Simulation summary

Crystal & Space group & Case & Functional & Remark & Result \\
\hline
silyl-transfer reaction WF6 + Si2Cl6 → W(SiCl3)F5 + SiCl3F in the gas phase & - & - & PW6B95-D3(BJ)//ωB97X-D3(BJ) & not checked against measurements & activation enthalpy at 298 K (from separated reactants, singlet path) 231.6 kJ/mol \\
PdMg2Sr & Cmcm & r2SCAN structure, axes a < c < b & r2SCAN + Boltzmann transport with a constant mean free path & this method missed its lab check; the bands' parts of the mean Hall coefficient nearly cancel, so unequal scattering could change even its sign; so anisotropic that a polycrystal's value can lie far from the mean & apparent carrier density from the size of the mean Hall coefficient at 295 K 4.53 ×10²² cm⁻³; Hall mobility at 295 K per nm of mean free path 0.876 cm²/(V s) \\
Si(OH)3–CH3 + F⁻(aq) (Si–C cleavage, low-k OSG cluster model) & - & 3 further explicit waters, etchant at 1 mol/L, associative path & ωB97M-V/SMD//B3LYP-D4 & this method missed its lab check & Gibbs energy barrier at 25 °C (largest rise from the reactants or any minimum reached first) 158.2 kJ/mol; log10 of the Eyring rate per bond in s⁻¹ (25 °C, 1 mol/L of etchant) -14.9; log10 of the second-order Eyring rate constant per bond in L mol⁻¹ s⁻¹ (25 °C, dilute limit) -14.9 \\
ferroelectric o-phase (Pca21) Hf0.5Zr0.5O2 (001) layer between two grounded Mo (110) contacts & - & 8 cation planes thick, ordered alloy, bcc Mo strained to fit the film, abrupt single-domain model, polarization counted from cubic fluorite, with 1 O added for each outermost cation at its top interface, polarized away from the top interface & LDA on r2SCAN+rVV10 geometries & the same calculation in HSE06 missed its lab check & electron barrier (interface that the polarization points away from) 1.58 eV; electron barrier (interface that the polarization points toward) 1.10 eV; hole barrier (interface that the polarization points away from) 2.39 eV; hole barrier (interface that the polarization points toward) 2.87 eV \\
InGaZnO4 in the amorphous phase & - & O atom (bonded to 2 Ga and 1 Zn; 2.41 Å from the defect) at interstitial H (charge -1; as H on metal; nearest metals Ga at 1.8 Å, In at 2.0 Å, Zn at 2.3 Å, Ga at 2.9 Å and In at 3.2 Å) & DFT-r2SCAN & not checked against measurements; a learned potential made the glass; usually not the lowest form at this charge; includes a lasting rearrangement of the glass; without the cell's charged background, about 0.2 eV higher per unit of positive charge; with the core hole its sign may differ & initial-state O 1s binding-energy shift (relative to its element's mean in the defect-free film) -0.05 eV; initial-state O 1s binding-energy shift (relative to the same atom without the defect) -0.33 eV \\
monoclinic HfO2 & P21/c & tin dopant on a hafnium site, net spin 0 μB at charge 0 and 1 μB at charge -1 & DFT-r2SCAN & one charge is never the lowest (negative U); from an extrapolated curve; such barriers missed their lab check, and real ones can be far lower & classical capture barrier from the configuration-coordinate curves (electron capture at charge 0) 0.04 eV; Marcus capture barrier (electron capture at charge 0) 0.05 eV \\
bare α-Al2O3 (0001) substrate & - & C atom (in C4H12NSi; bonded to 3 H and N; one of 2 alike) of the adsorbed product of the step SiMe2(NMe2)2 → SiMe2(NMe2)* + NMe2*, coverage 0.73 per nm² & r2SCAN ΔSCF on r2SCAN+rVV10 geometries & its lab check passed, but had no case like this; the product may have lower forms & core-level C 1s binding energy (from the vacuum level of the adsorbate-free surface, calibrated to one measured line) 290.69 eV \\
bare Ru(0001) & - & reaction [C4H7O2]* + HfCl4 → Cl* + [C4H7O2]HfCl3* at a full inhibitor layer of butanoic acid (bound by nPrCOOH → C4H7O2* + ½ H2; 6.3 per nm²), 1.57 nm² cell, gas at 10 Pa & transition-state theory on r2SCAN+rVV10 & not checked against measurements; from a constrained structure, not a true saddle; with estimated vibrations & log10 of the prefactor of the reaction from the adsorbed state in s⁻¹ (250 °C) 12.0; log10 of the rate constant of the reaction from the adsorbed state in s⁻¹ (250 °C) -26.1 \\
β-Si3N4(0001) with 6.0 NH2 and 6.0 NH per nm² & - & gain peak (mostly the symmetric N-H stretch of hydrogen-bonded NH2 bonded to Si) in the infrared difference spectrum (after less before, reacting groups only, field normal to the surface, 20 cm-1 line width) of the step N-H* + HfCp(NMe2)3 → N-Hf(C5H5)(NMe2)2* + HNMe2, 1.5 nm² cell & r2SCAN+rVV10 & such values missed their lab check in r2SCAN+rVV10; the product may have lower forms & harmonic wavenumber 3438 cm-1 \\
rutile SnO2 & - & carbon dopant on an oxygen site, in its lowest form at each charge & DFT-r2SCAN & not checked against measurements & relaxation volume (charge +2, Fermi level at the valence band top) 5.8 Å³; relaxation volume (charge +2, Fermi level at the conduction band bottom) 23.0 Å³; slope of the formation energy with tensile biaxial strain in the (001) plane (charge +2, Fermi level at the valence band top) 27 meV/%; slope of the formation energy with tensile strain under uniaxial stress along [100] (charge +2, Fermi level at the valence band top, minimum over orientations) -27 meV/%; slope of the formation energy with tensile strain under uniaxial stress along [100] (charge +2, Fermi level at the valence band top, maximum over orientations) 38 meV/% \\
Si-Si bond oxidation in an aqueous medium with HO2⁻ as the oxidant (silicon represented by a Si(OH)F2-SiH3 cluster) & - & 3 further explicit waters, etchant at 1 mol/L, multistep oxidation & ωB97M-V/C-PCM//B3LYP-D4 & this method missed its lab check & Gibbs energy barrier at 25 °C (largest rise from the reactants or any minimum reached first) 34.3 kJ/mol; log10 of the Eyring rate per bond in s⁻¹ (25 °C, 1 mol/L of etchant) 6.8 \\
Al & Fm-3m & unsupported 3.91-nm-thick nanosheet with (111) faces, made, 17 atomic layers & RPBE on rescaled r2SCAN geometries & - & density of states at the Fermi level 0.410 states/(eV atom) \\
BPSG with an atomic ratio B:P:Si = 3:2:14 (modeled as Si28B6P4O75) & - & one CO2 molecule, at one cell's bottleneck, in a ring of 4 Si, 1 B, 2 P and 7 O atoms, centred 1.7 Å from the nearest atom of the undisturbed glass, closest contact C to O 2.40 Å & transition-state theory on r2SCAN+rVV10 & not checked against measurements; the glass is a bond-switching model; may hold only below about 10^4 Pa; uncertain by an order of magnitude or more; a real film may be far more permeable & log10 of the permeability in mol/(m s Pa) (that cell's, dilute gas, 25 °C) -39.7 \\
H/Si(111) at a coverage of one H on each first-layer Si & - & reaction Si-H* + SiCl4 → Si-SiCl3* + HCl (ligand exchange on a hydrogen-ended surface), 1.15 nm² cell & r2SCAN+rVV10 & - & H-Cl distance at the transition state (a bond that the reaction forms) 1.78 Å; Si-Si distance at the transition state (a bond that the reaction forms) 2.89 Å; Si-H distance at the transition state (a bond that the reaction breaks) 1.82 Å; Si-Cl distance at the transition state (a bond that the reaction breaks) 2.78 Å; lower bound on the transition state's imaginary frequency 754 cm-1 \\
GaN (wurtzite), Li content 16.7% and Nb content 16.7% of cation sites & - & stress-free, one quasi-random Ga32Li8Nb8N48 cell & DFT-r2SCAN & not checked against measurements; the gap is narrow, which makes responses unsure & longitudinal sound speed along c at open circuit 6.09 km/s \\
oxygen vacancy near the a-Al2O3/a-InGaZnO4 interface & - & 2.0 Å into the amorphous Al2O3 from interface 2, at a site bonded to 2 Al & HISS & one site in one model; not converged with the cell's size; a lower structure may be missing; the same calculation in HSE06 missed its lab check & effective correlation energy U (charge +1) -1.92 eV \\
bare Cu(111) slab & - & reaction aniline → C6H6N* + H* (by C-H scission), 0.88 nm² cell & rev-vdW-DF2//r2SCAN+rVV10 & not checked against measurements & reaction energy (from the separated reactants to the adsorbed products) -0.03 eV \\
TiSi2 & Fddd & gold diffusion by exchange with a vacancy, on Si's site, paired with a vacancy of Si, axes a < b < c & PBEsol on r2SCAN geometries & the same calculation in r2SCAN missed its lab check & activation energy of diffusion at a fixed vacancy concentration 0.45 eV \\
F⁻-induced Si–O bond scission in the SiO2 model cluster Si(OH)F2-OSi(OH)3 in water & - & 3 further explicit waters, etchant at 1 mol/L, associative path & ωB97M-V/C-PCM//B3LYP-D4 & this method missed its lab check & Gibbs energy of the reactant complex relative to the separated reactants (25 °C) -19.9 kJ/mol; Gibbs energy of the first transition state relative to the separated reactants (Si-F forms, 25 °C) 0.8 kJ/mol; Gibbs energy of the first intermediate relative to the separated reactants (adduct, 25 °C) -33.6 kJ/mol; Gibbs energy of the second transition state relative to the separated reactants (Si-O forms, 25 °C) 2.5 kJ/mol; Gibbs energy of the second intermediate relative to the separated reactants (adduct, 25 °C) -3.0 kJ/mol; Gibbs energy of the third transition state relative to the separated reactants (Si-O breaks and 3 H transfers, 25 °C) 43.8 kJ/mol \\
aqueous cleavage of the Al-O bond of Al(OH)2(H2O)-OSi(OH)3 (a cluster model of a silicate of Al) by NH2OH (by its O) & - & 3 further explicit waters, etchant at 1 mol/L, a path on which the metal first binds the new group & ωB97M-V/SMD//B3LYP-D4 & this method missed its lab check; the metal has fewer neighbors than in many solids, so may react far more easily than its film; the metal may hold too few waters; ωB97M-V's barriers on metals are below measured ones; forms with a further bridge, which can be much lower, were left out & gas-phase electronic part of the Gibbs energy barrier at 25 °C 98.6 kJ/mol; continuum solvation part of the Gibbs energy barrier at 25 °C -43.7 kJ/mol; zero-point part of the Gibbs energy barrier at 25 °C -3.8 kJ/mol; thermal enthalpy part of the Gibbs energy barrier at 25 °C -4.7 kJ/mol; entropic (-TΔS) part of the Gibbs energy barrier at 25 °C 9.6 kJ/mol \\
single gas-phase pair of neutral Al and Pb atoms & - & lowest electronic state found, head-on collision, by centre-of-mass energy & scalar-relativistic LDA & not checked against measurements & distance of closest approach (at 300 eV) 0.823 Å; distance of closest approach (at 1000 eV) 0.578 Å; distance of closest approach (at 3000 eV) 0.4014 Å \\
beta-Ga2O3 & C2/m & Hg on Ga's site, on the Ga site with 6 O neighbours at a mean 2.00 Å, net spin 1 μB at charge 0 and 0 μB at charge -1 & DD-r2SCAN & - & mass-weighted displacement ΔQ between the charge states (0/-1) 3.13 amu^½ Å; largest displacement of an atom between the charge states (0/-1) 0.20 Å \\
Mn-doped Σ5 (210)[001] symmetric tilt grain boundary of bcc Mo & - & one solute atom per 0.89 nm² & DFT-r2SCAN & not checked against measurements; the fracture surfaces are metastable & free-surface segregation energy from a substitutional site in bulk Mo (negative if bound) (solute left where the cleavage finds it) -1.25 eV \\
gas-phase reaction HfCp2Cl2 + Si(O)(OSiH3)2 → Hf(OSiCl(OSiH3)2)Cp2Cl & - & second reactant: a molecular model of a silanone, which is an Si=O; surface modeled: silica & ωB97X-D3(BJ) & - & Hirshfeld charge on the Hf in the product 0.59 e; Hirshfeld charge on the Si at the reaction site in the product 0.52 e \\
B-substituted wurtzite GaN (8.33% cation-site substitution) & - & (0001) film at 0% biaxial strain, one quasi-random Ga44B4N48 cell, lowest unconstrained path found for polarization reversal in 48 formula units & DFT-PBEsol & not checked against measurements & switching barrier 110.6 meV per formula unit \\
amorphous In-Ga-Zn oxide (In:Ga:Zn = 1:1:2) & - & In atom (neighbours O at 2.04, 2.09, 2.14, 2.22 and 2.27 Å; nearest metal Ga at 2.99 Å; 2.83 Å from the defect) at interstitial H (charge +1; as a hydroxyl; nearest metals In at 2.5 Å, In at 2.6 Å, Zn at 2.7 Å, In at 2.8 Å and Zn at 2.8 Å) & LAK on r2SCAN geometries & such values missed their lab check, which had only other elements; a learned potential made the glass & quadrupole coupling C_Q of ¹¹⁵In 227 MHz; field-gradient asymmetry η 0.39 \\
addition channel of the gas-phase WO2Cl2 + H2O reaction leading to WO(OH)2Cl2 & - & - & ωB97X-D3(BJ) & - & reaction entropy at 298 K and 1 bar -145.6 J/(mol K); zero-point contribution to the reaction enthalpy 7.0 kJ/mol \\
Al(iPr-amd)(C2H5) adsorbed on Al/Co-terminated CoAl(110) & - & iPr-amd: N,N'-diisopropylacetamidinate & rev-vdW-DF2 & - & shortest bond from adsorbate Al to surface Co 2.37 Å; shortest bond from adsorbate Al to surface Al 2.90 Å; shortest bond from adsorbate N to surface Al 2.23 Å; longest Al-C bond length within the adsorbate 2.46 Å; longest C-C bond length within the adsorbate 1.53 Å; longest Al-N bond length within the adsorbate 2.04 Å \\
RuO4 on bare NiSi(010), Miller indices referred to the Pnma cell with b as the short axis & - & coverage 0.89 per nm², intact & r2SCAN+rVV10 & partly dissociated, with a bond stretched by over 18%; the thin slab distorts; the surface is metastable, as it has a lower form; at best metastable, as a reacted form is lower in r2SCAN+rVV10 & deformation energy of the surface 0.54 eV; deformation energy of the adsorbate 8.65 eV; interaction energy of the deformed adsorbate and surface -17.00 eV; nonlocal dispersion term of the adsorption energy -0.47 eV; zero-point energy change on adsorption 0.02 eV; highest harmonic wavenumber of the adsorbate 944 cm-1 \\
breaking of the Si-O bond in a cluster model of SiO2, Si(OH)F2-OSi(OH)3, on reaction with HF in the aqueous phase & - & 3 further explicit waters, etchant at 1 mol/L, associative path & r2SCAN-D4/SMD//B3LYP-D4 & this method missed its lab check & Gibbs energy of the reactant complex relative to the separated reactants (25 °C) -1.9 kJ/mol; Gibbs energy of the first transition state relative to the separated reactants (Si-F forms, 25 °C) 24.2 kJ/mol; Gibbs energy of the first intermediate relative to the separated reactants (adduct, 25 °C) -0.2 kJ/mol; Gibbs energy of the second transition state relative to the separated reactants (H transfer, 25 °C) 18.5 kJ/mol; Gibbs energy of the second intermediate relative to the separated reactants (adduct, 25 °C) 19.2 kJ/mol; Gibbs energy of the product complex relative to the separated reactants (25 °C) 9.6 kJ/mol \\
amorphous InGaZnO_x (In/Ga/Zn molar ratio 2/2/1) & - & O atom (bonded to 2 In and 1 Ga; 3.29 Å from the defect) at interstitial H (charge -1; as a hydroxyl; nearest metals Ga at 2.3 Å, In at 2.4 Å, In at 2.4 Å, Zn at 2.5 Å and Ga at 2.5 Å) & DFT-r2SCAN & such values missed their lab check; a learned potential made the glass; it may ionize in a larger cell; metals trap two of the electrons, and in HSE06 such forms are almost never as stable as charge +1 & quadrupole coupling C_Q of ¹⁷O 5.98 MHz; field-gradient asymmetry η 0.16 \\
aqueous conversion of [Ni(C2H6NO)(H2O)4]⁺ (octahedral, triplet, ligand bound by 1 alcohol O and 1 amine N) to [Ni(C2H7NO)(OH)(H2O)3]⁺ (octahedral, triplet, ligand bound by 1 alcohol OH and 1 amine N, protonated at coordinated alcohol O) & - & balanced by liquid water; ligand, in any protonation state: ethanolamine & PBE0-D3(BJ)/SMD//B3LYP-D4 with no outer waters & not checked against measurements & standard Gibbs energy change at 25 °C 6.8 kJ/mol \\